First-principles data

A Cl atom (bonded to Ge of the surface; one of 2 alike) of reacted GeCl4 (split into Cl2Ge (on Ge) and 2 × Cl (on Ge)) on clean Ge(100)-p(2×2) with buckled dimers (coverage 0.78 per nm²) was studied in PBEsol ΔSCF on r2SCAN+rVV10 geometries (remark: not checked against measurements; other products may be lower), where its Cl 2p3/2 binding energy shift relative to Cl bonded to Ge in gas-phase GeCl4 equals -3.64 eV.